Simulation summary

Experiment gives Fe (Im-3m) a bulk modulus of 168 GPa (bcc). Within SevenNet-l3i5 (machine-learned potential), bcc iron (Im3̄m) is found to have a compression modulus of 103 GPa.